DFT results

[r²SCAN] CsLiInBi [R3m] (remark: without LO-TO splitting): highest optical phonon frequency at Γ = 324 1/cm